[LAK on r2SCAN geometries] a-In–Ga–Zn–O with cation ratio In:Ga:Zn = 1:1:2, Zn atom (neighbours O at 1.82, 1.89 and 1.95 Å; nearest metal Zn at 2.68 Å; 3.0 Å from the defect) at an O vacancy (charge +2; the missing O was bonded to 2 In and 2 Zn; nearest metals Zn at 2.0 Å, In at 2.4 Å, In at 2.4 Å, Zn at 3.0 Å and Ga at 3.4 Å) (remark: such values missed their lab check; a learned potential made the glass; includes a lasting rearrangement of the glass): quadrupole coupling C_Q of ⁶⁷Zn = 55.2 MHz, field-gradient asymmetry η = 0.47
[r2SCAN] CaAl4 (space group I4/mmm), single Al self-diffusion hop by the vacancy mechanism, 2.55 Å hop from the Al 4e site to a symmetry-equivalent site, Δr = (0, 0, 0.23) in fractional coordinates (remark: not checked against measurements): energy barrier = 0.33 eV
[PBE0-D3(BJ)] gaseous SbCl3(PMe3): Sb-Cl distance (centre to ligand) = 2.504 Å, Sb-P distance (centre to ligand) = 2.562 Å, intrinsic atomic orbital charge on the central Sb = 0.95 e, Bader charge on the central Sb = 1.48 e
[r2SCAN+rVV10] vacuum-separated HfO2 (001) slab containing 8 cation planes and constructed from the non-centrosymmetric orthorhombic structure (space group Pca2_1), polar axis along c, uptake of 2 H2O per face per 26 Å² cell, face polarity as cut (remark: not checked against measurements; the film left that phase as it relaxed, and what it became depends on the search): mean bond length of O bound to 3 cations (at the polarization's negative face) = 2.07 Å, mean Bader charge of O bound to 3 cations (at the polarization's negative face) = -1.29 e, mean bond length of OH bound to 2 cations (at the polarization's negative face) = 2.18 Å, mean Bader charge of OH bound to 2 cations (at the polarization's negative face) = -0.69 e
[r2SCAN+rVV10] wurtzite GaN containing 33.3 at.% gadolinium relative to total cations, (0001) film, 0% epitaxial strain, one Ga32Gd16N48 SQS supercell: mean Born effective charge of Ga (perpendicular to c) = 2.73 e, mean Born effective charge of Ga (along c) = 2.80 e, mean Born effective charge of Gd (perpendicular to c) = 3.21 e, mean Born effective charge of Gd (along c) = 3.46 e, mean Born effective charge of N (perpendicular to c) = -2.89 e, mean Born effective charge of N (along c) = -3.02 e
[LDA] layered hexagonal (held flat) Al0.83Sc0.17N with Gd on 2.08% of the cation sites, stress-free, one quasi-random Al39Sc8GdN48 cell (remark: not checked against measurements): lattice constant a = 3.360 Å, lattice constant c = 4.192 Å
[rev-vdW-DF2] breakup of surface-bound CHNH into an adsorbed CNH fragment and one hydrogen adatom on the scandium/silicon-terminated (010) face of ScSi (c the shortest axis, b the longest): C-H distance in the transition state (breaking bond) = 1.69 Å, magnitude of the transition state's imaginary frequency (rigid slab) = 788 cm-1, net Bader charge on the adsorbate in the transition state = -2.19 e, zero-point correction to the forward barrier = -0.14 eV
[scalar-relativistic r2SCAN] isolated Rh⁰–Sb⁰ atom pair, positive sign corresponds to δ+ on Sb, lowest electronic state obtained: dipole moment (0.8 Å apart) = 2.06 D, dipole moment (0.9 Å apart) = 1.01 D, dipole moment (1 Å apart) = 0.82 D, dipole moment (1.1 Å apart) = 1.65 D, dipole moment (1.2 Å apart) = 0.48 D, dipole moment (1.3 Å apart) = 0.17 D
[CCSD(T)//ωB97X-D3(BJ)] ligand-exchange pathway from WCl5 + AlH3 to WHCl4 + AlH2Cl in the gas phase (remark: not checked against measurements; strong spin-orbit coupling is left out): reaction enthalpy at 298 K = -80.6 kJ/mol
[PBEsol] polar orthorhombic (Pca21) ZrO2 with Y on 6.25% of the cation sites and compensating vacancies on 1.56% of the O sites, with the dopants filling adjacent cation planes in turn, normal to the polar phase's b axis, stress-free, Zr30Y2O63 cell, uniform polarization reversal through the tetragonal structure: spontaneous polarization (half the charge switched along c) = 48.7 μC/cm²
[HSE06 on r2SCAN geometries] bulk Si (Fd-3m) containing B_Si defects at a site fraction of 1.56% (7.7×10²⁰ cm⁻³), non-SOC calculation, ordered array of neutral impurities, host at its undoped r2SCAN lattice constants (remark: not checked against measurements): Fermi level below the valence band edge = 0.257 eV, Fermi level below the conduction band edge = 1.360 eV
[r2SCAN] Mo (space group Im-3m), point defect N_i, lowest-energy site, N coordinated by 6 Mo: Bader charge of N = -1.51 e, Bader volume of N = 8.3 Å³
[r2SCAN] a-In–Ga–Zn–O with cation ratio In:Ga:Zn = 4:2:3, O atom (bonded to 2 In, 1 Ga and 1 Zn; to 1 In, 1 Ga and 1 Zn without the defect; 2.61 Å from the defect) at an O vacancy holding two H (charge 0; as two H on metals; the missing O was bonded to 3 In and 1 Zn; nearest metals Zn at 2.1 Å, In at 2.2 Å, In at 2.3 Å, In at 2.5 Å and Zn at 3.1 Å) (remark: such values missed their lab check; a learned potential made the glass): quadrupole coupling C_Q of ¹⁷O = 2.13 MHz, field-gradient asymmetry η = 0.85
[CCSD(T)//ωB97X-D3(BJ)] gas-phase dissociative ionization e⁻ + GeMeEt → GeEt⁺ + CH3 + 2 e⁻ (remark: not checked against measurements): thermochemical threshold energy at 0 K = 9.62 eV
[HSE06 + Boltzmann transport with a constant mean free path] Ba5Al5Sn (space group P-6m2), r2SCAN structure (remark: the same calculation in r2SCAN missed its lab check): ordinary weak-field Hall coefficient at 295 K (negative if electron-like) (field along a) = 11.7 ×10⁻¹⁰ m³/C, ordinary weak-field Hall coefficient at 295 K (negative if electron-like) (field along c) = -5.47 ×10⁻¹⁰ m³/C, ordinary weak-field Hall coefficient at 295 K (negative if electron-like) (averaged over directions) = 5.96 ×10⁻¹⁰ m³/C
[harmonic transition-state theory on RPBE//rev-vdW-DF2] SiClF3_ads → SiClF2_ads + F_ads on silicon-terminated tetragonal MoSi2(112) (remark: only an estimate, as no saddle converged; the reactant is unbound in this method, so this means little): log10 of the forward rate constant in s⁻¹ (200 °C) = 1.0, log10 of the forward rate constant in s⁻¹ (300 °C) = 2.9, log10 of the forward rate constant in s⁻¹ (400 °C) = 4.2